rev-vdW-DF2//r2SCAN+rVV10 run on pristine Ru(0001), reaction [C5H14NSi]* + HfCp(OMe)3 → OMe* + [C5H14NSi]Hf(C5H5)(OMe)2* (HfCp(OMe)3 = (cyclopentadienyl)trimethoxohafnium) at a full inhibitor layer of (dimethylamino)trimethylsilane (bound by SiMe3(NMe2) → SiC5H14N* + ½ H2; 1.9 per nm²), supercell area of 1.57 nm² (remark: not checked against measurements) finished: reaction energy (from the separated reactants to the adsorbed products) = 0.86 eV
transition-state theory on r2SCAN+rVV10 run on α-cristobalite SiO2(101) with single silanols (one OH per surface Si) at 4.9 per nm², reaction O-SiH3* + O3 → O-SiH2(OOOH)* (oxidant's insertion; following O-H* + SiH3(NiPr2) → O-SiH3* + HNiPr2; the grafted Si is bonded to one O of the surface), surface supercell of 1.63 nm² (remark: not checked against measurements; one determinant describes ozone poorly) finished: log10 of the rate of crossing the barrier in s⁻¹ (from the gas at 1 Torr, per free site, 100 °C) = 2.9, log10 of the rate of crossing the barrier in s⁻¹ (from the gas at 1 Torr, per free site, 200 °C) = 2.8, log10 of the rate of crossing the barrier in s⁻¹ (from the gas at 1 Torr, per free site, 300 °C) = 2.8, log10 of the rate of crossing the barrier in s⁻¹ (from the gas at 1 Torr, per free site, 400 °C) = 2.8, log10 of the rate constant of crossing the barrier in s⁻¹ (from the adsorbed state, 100 °C) = 9.3, log10 of the rate constant of crossing the barrier in s⁻¹ (from the adsorbed state, 200 °C) = 9.8
PBEsol ΔSCF on r2SCAN+rVV10 geometries run on bare NiSi(010), in the setting Pnma, whose b is the shortest axis, Si atom (in SiH3; bonded to 3 H, and to 2 Ni and Si of the surface) of reacted SiH4 (split into SiH3 (on Ni and Si) and H (on Si)), coverage 0.89 per nm² (remark: not checked against measurements; the thin slab distorts; the surface is metastable, as it has a lower form; other products may be lower) finished: core-level Si 2p3/2 binding-energy shift (relative to Si bonded to 4 H in gaseous SiH4, after adding the adsorbate-free surface's work function) = -2.19 eV
harmonic transition-state theory on rev-vdW-DF2 run on the reaction Ir(Cp)* → Ir* + (Cp)* on Al/Ir-terminated IrAl(110) (remark: this method missed its lab check on barriers; DFT didn't follow the whole path) finished: log10 of the forward rate constant in s⁻¹ (200 °C) = -3.8, log10 of the forward rate constant in s⁻¹ (300 °C) = -1.0, log10 of the forward rate constant in s⁻¹ (400 °C) = 0.9, log10 of the backward rate constant in s⁻¹ (300 °C, per site at unit coverages) = 8.7
DD-r2SCAN run on monoclinic hafnium(IV) oxide (space group P21/c, #14), complex formed by an O vacancy and a La-on-Hf substitution, O site type: 3 × Hf at mean 2.08 Å, spin polarization 0 μB at q = -1 and 1 μB at q = -2 finished: mass-weighted displacement ΔQ between the charge states (-1/-2) = 2.15 amu^½ Å, largest displacement of an atom between the charge states (-1/-2) = 0.11 Å
B2GP-PLYP-D3(BJ)//ωB97X-D3(BJ) run on gas-phase dissociation Nb(NtBu)Cl2 → Nb(NtBu)Cl + Cl (remark: not checked against measurements) finished: bond dissociation energy at 0 K = 5.03 eV
rev-vdW-DF2//r2SCAN+rVV10 run on initially bare Ge(100), with buckled dimers (p(2×2)), after adsorbing 15.6 F per nm², reaction HF(g) → F(surface) + 1/2 H2(g), 1.28 nm² cell (remark: r2SCAN+rVV10 missed its lab check on metals; a rebuilt layer, which a real surface needn't reach) finished: mean reaction energy (from zero up to this coverage) = -0.56 eV
detailed balance with unit sticking on rev-vdW-DF2 run on adsorbed N(CH3)3 on Al/Co-terminated CoAl(110) (remark: this method missed its lab check on binding energies) finished: log10 of the desorption rate constant in s⁻¹ (200 °C) = 7.6, log10 of the desorption rate constant in s⁻¹ (300 °C) = 9.1, log10 of the desorption rate constant in s⁻¹ (400 °C) = 10.2
rev-vdW-DF2 run on the reaction cyclo[CCCHCHCHCH]* → cyclo[CCCCHCHCH]* + H* on Ir(211) finished: C-H distance in the transition state (breaking bond) = 1.52 Å, magnitude of the transition state's imaginary frequency (rigid slab) = 894 cm-1, net Bader charge on the adsorbate in the transition state = -0.43 e, zero-point correction to the forward barrier = -0.19 eV
LDA on r2SCAN+rVV10 geometries run on substitutional Y on the Hf site with a paired O vacancy at the 180° domain boundary on the (010) plane in polar Pca2₁ Hf0.5Zr0.5O2, with the tetragonal pattern reversed and the polar layers in register, which is locally Pbca, cations ordered in planes that alternate along c, charge +1, defect at (0, 0, 0) and (0.25, -0.25, -0.25) of the non-polar parent's cell, 3-fold O site, one defect per 53 Å² of wall (remark: not checked against measurements; the defect partly reverses its neighbours; the defect changes its form as the wall passes; the defect's form is only metastable; uncorrected for its images' field, which can attract the wall) finished: size of its energy difference between the two domains = 0.162 eV
r2SCAN with semicore states run on amorphous In-Ga oxide (In:Ga = 3:1), O atom (bonded to 2 In and 1 Ga at 1.84 to 2.18 Å), defect-free, quenched sample 3 (remark: such values missed their lab check; a learned potential made the glass) finished: quadrupole coupling C_Q of ¹⁷O = 4.59 MHz
ωB97X-D3(BJ) run on the product complex of the gas-phase ligand exchange GaF3 + TiCl4 → GaClF2 + TiCl3F, singlet finished: entropy at 298 K and 1 bar relative to the separated reactants = -142.5 J/(mol K), Ga-Cl distance (additional bond between the two reactants) = 2.21 Å, Ga-Cl Mayer bond order (additional bond between the two reactants) = 0.76, F-Ti distance (additional bond between the two reactants) = 1.91 Å, F-Ti Mayer bond order (additional bond between the two reactants) = 0.52, total Hirshfeld charge on the first reactant's atoms = -0.09 e